{"formula": "RuCoO4", "sg": "I41md", "xc": "r2SCAN+U", "heat of formation [eV atom⁻¹]": -1.15}
{"formula": "CdPbI2Br2", "sg": "C2/m", "xc": "r2SCAN+rVV10", "heat of formation [eV atom⁻¹]": -0.86}
{"formula": "SiO4", "sg": "I41/amd", "xc": "DFT-r2SCAN", "heat of formation [eV atom⁻¹]": -1.10}
{"formula": "ZrBH", "sg": "R-3m", "xc": "DFT-PBE", "heat of formation [eV atom⁻¹]": -0.79}
{"formula": "Sr4ZnTiOs2O12", "sg": "P-1", "xc": "DFT-r2SCAN", "heat of formation [eV atom⁻¹]": -2.48}
{"formula": "La2CrRhO6", "sg": "I4/m", "xc": "DFT-PBE", "heat of formation [eV atom⁻¹]": -2.39}
{"formula": "MnSb2Te4", "sg": "R-3m", "xc": "r2SCAN+rVV10", "heat of formation [eV atom⁻¹]": -0.25}
{"formula": "Sr2Sb", "sg": "I4/mmm", "xc": "DFT-r2SCAN", "heat of formation [eV atom⁻¹]": -1.05}
{"formula": "MnMgGe", "sg": "P4/nmm", "xc": "DFT-PBE", "heat of formation [eV atom⁻¹]": -0.19}
{"formula": "SnMg2GeP4", "sg": "I-4", "xc": "r2SCANh", "heat of formation [eV atom⁻¹]": -0.41}
{"formula": "RbBrCl3", "sg": "I4/mmm", "xc": "DFT-r2SCAN", "heat of formation [eV atom⁻¹]": -0.93}
{"formula": "parkerite (Bi2Ni3S2)", "xc": "r2SCAN+rVV10", "heat of formation [eV atom⁻¹]": -0.34}
{"formula": "NbCrOF5", "sg": "P1", "xc": "r2SCAN+rVV10", "heat of formation [eV atom⁻¹]": -3.10}
{"formula": "BiLa2LiI6", "sg": "Cm", "xc": "r2SCAN+D4", "heat of formation [eV atom⁻¹]": -1.51}
{"formula": "FeK2Cl5", "sg": "P4/mmm", "xc": "r2SCAN+U", "heat of formation [eV atom⁻¹]": -1.65}
{"formula": "GdRb3Cs6Te6", "sg": "P1", "xc": "DFT-PBE", "heat of formation [eV atom⁻¹]": -1.08}
{"formula": "LiScPdSn", "sg": "F-43m", "xc": "DFT-HSE06", "heat of formation [eV atom⁻¹]": -0.91}
{"formula": "Sn7Ni3Na6O20", "sg": "P-1", "xc": "r2SCANh", "heat of formation [eV atom⁻¹]": -1.80}
{"formula": "AlRbF3", "sg": "Fm-3m", "xc": "DFT-r2SCAN", "heat of formation [eV atom⁻¹]": -3.02}
{"formula": "Tc2VSi", "sg": "Fm-3m", "xc": "DFT-r2SCAN", "heat of formation [eV atom⁻¹]": -0.59}
{"formula": "Zn2PtY", "sg": "Pmma", "xc": "DFT-r2SCAN", "heat of formation [eV atom⁻¹]": -0.70}
{"formula": "Pd2CsSb2", "sg": "C2/m", "xc": "r2SCAN+rVV10", "heat of formation [eV atom⁻¹]": -0.51}
{"formula": "Pd2ThLu", "sg": "Amm2", "xc": "DFT-r2SCAN", "heat of formation [eV atom⁻¹]": -0.87}
{"formula": "Pd3FeB", "sg": "Pnma", "xc": "DFT-r2SCAN", "heat of formation [eV atom⁻¹]": -0.09}